{"formula": "gallium zinc oxide (amorphous, 5 Ga per 1 Zn)", "case": "Zn atom (bonded to 4 O; 2.97 Å from the defect) at interstitial H (charge -1; as a hydroxyl; nearest metals Zn at 2.2 Å, Ga at 2.6 Å, Ga at 2.7 Å, Ga at 2.8 Å and Ga at 2.9 Å)", "xc": "LAK on r2SCAN geometries", "remark": "such values missed their lab check; a learned potential made the glass; metals trap two of the electrons; includes a lasting rearrangement of the glass", "⁶⁷Zn NQCC (C_Q) [MHz]": 15.9}